formula; system; functional; remark; result
In-Ga-Zn oxide (amorphous, 3:1:2 metal atomic ratio); "O atom (neighbours Ga at 1.86 Å (which has 4 O), Ga at 1.89 Å (4 O), Ga at 1.98 Å (3 O); 3.29 Å from the defect) at an O vacancy (charge 0; the missing O was bonded to 2 In, 1 Ga and 1 Zn; nearest metals In at 1.7 Å, Ga at 1.8 Å, In at 2.7 Å, Zn at 2.7 Å and Ga at 3.6 Å), 1 eV broadening, energy scale calibrated to ZnO's measured peak"; r²SCAN with a full core hole; "not checked against measurements; a learned potential made the glass"; "O K-edge σ_abs at peak 1 of 3 1.28 Mb; O K-edge XANES peak height (absolute cross section, 2nd of 3 peaks) 0.76 Mb; absolute height of the 3rd of 3 oxygen K-edge absorption peaks 0.35 Mb"
amorphous In-Ga oxide (In:Ga = 1:1); "O atom (neighbours Ga at 1.82 Å (which has 4 O), Ga at 1.84 Å (4 O), In at 2.24 Å (6 O); 1.98 Å from the defect) at an O vacancy (charge +2; the missing O was bonded to 1 In and 2 Ga; nearest metals Ga at 2.2 Å, Ga at 2.3 Å, In at 2.5 Å, Ga at 2.8 Å and Ga at 3.6 Å), 1 eV broadening, energy scale calibrated to ZnO's measured peak"; LAK with a full core hole on r²SCAN geometries; "such values missed their lab check; a learned potential made the glass"; "rising-edge energy at 0.25 Mb in the O K-edge absorption spectrum 532.47 eV; intensity-weighted mean energy of the O K-edge absorption (528–548 eV) 538.70 eV; E_peak (O K-edge XAS, peak 1 of 2) 534.5 eV; O K-edge XAS peak position (peak 2 of 2) 537.8 eV"